Simulation summary

Task: estimate the r²SCAN+rVV10 result for AlN(10-10) (initially clean) + 3.2 HCl(ads) per nm² (in-plane supercell area: 0.93 nm2) (remark: from a provisional projection).
Answer: pre-modification mean ICOHP of the back bonds to N that survive, at surface Al that becomes bonded to 1 added Cl -6.41 eV and back-bond strength as mean ICOHP after modification, intact Al–N bonds of surface Al bonded to 1 added Cl -5.37 eV

Q: What does r²SCAN+rVV10 give for initially bare GaN(10-10), after adsorbing 2.0 HF per nm² (0.99 nm² cell) (remark: from a provisional projection)?
A: The pre-modification mean ICOHP of the back bonds to N that survive, at surface Ga that becomes bonded to 1 added F is -6.69 eV and the back-bond strength as mean ICOHP after modification, intact Ga–N bonds of surface Ga bonded to 1 added F is -5.62 eV.

Task: estimate the r²SCAN+rVV10 result for the initially clean β-Si3N4(10-10) surface with 2 N replaced by 3 O at each of 3.0 sites per nm² (in-plane supercell area: 1.32 nm2) (remark: a rebuilt layer, which a real surface needn't reach; from a provisional projection; this coverage is unstable against its neighbours, or a lower structure was missed).
Answer: pre-modification mean ICOHP of the back bonds to N that survive, at surface Si that becomes bonded to 1 added O -7.66 eV and back-bond strength as mean ICOHP after modification, intact Si–N bonds of surface Si bonded to 1 added O -8.03 eV

Q: What does r²SCAN+rVV10 give for initially unpassivated cubic TaN(100) with fluorine adsorbed to an areal density of 5.2 atoms/nm² (in-plane supercell area: 0.77 nm2) (remark: from a provisional projection; r2SCAN+rVV10's magnetism here may be an artefact; the starting surface has a lower form)?
A: The pre-modification mean ICOHP of the back bonds to N that survive, at surface Ta that becomes bonded to 1 added F is -4.08 eV and the back-bond strength as mean ICOHP after modification, intact Ta–N bonds of surface Ta bonded to 1 added F is -3.89 eV.

Q: What does r²SCAN+rVV10 give for TiN(100) + 2.8 Br/nm² (adsorbed on the bare surface) (in-plane supercell area: 0.71 nm2) (remark: from a provisional projection)?
A: The pre-modification mean ICOHP of the back bonds to N that survive, at surface Ti that becomes bonded to 1 added Br is -3.52 eV and the back-bond strength as mean ICOHP after modification, intact Ti–N bonds of surface Ti bonded to 1 added Br is -3.05 eV.